{"formula": "bare Cu(111) slab", "case": "surface Cu atom (bonded to 9 Cu, and to N of the adsorbate; 0.1 Å above the adsorbate-free surface's top heavy atom; one of 2 alike) beside the adsorbed product of the step N2H4 → NHNH2* + H* (N2H4 dissociates at a bond to H), adsorbate coverage of 1.14 per nm²", "xc": "r²SCAN ΔSCF on r²SCAN+rVV10 geometries", "remark": "the product may have lower forms", "Cu 2p3/2 core-level binding energy relative to E_F (calibrated against one experimental peak) [eV]": 932.54, "Cu 2p3/2 core-level shift with respect to the substrate line [eV]": -0.26, "initial-state contribution to the substrate-referenced copper 2p3/2 binding-energy shift [eV]": -0.24, "final-state contribution to the Cu 2p3/2 core-level shift relative to the substrate peak [eV]": -0.02}